GGA-PBEsol gives ordered GaP<sub>0.8</sub>Sb<sub>0.2</sub> (space group Imm2) (remark: doubtful) a total (electronic + ionic) dielectric constant of 14.